LAK on r2SCAN geometries gives an In atom (bonded to 5 O; 3.73 Å from the defect) at interstitial H (charge -1; as H on metal; nearest metals In at 1.8 Å, Zn at 2.0 Å, In at 2.2 Å, In at 2.7 Å and Zn at 2.8 Å) in amorphous InGaZnO₄ (a-InGaZnO₄) (remark: such values missed their lab check, which had only other elements; a learned potential made the glass; usually not the lowest form at this charge) an indium-115 quadrupolar coupling C_Q of -133 MHz.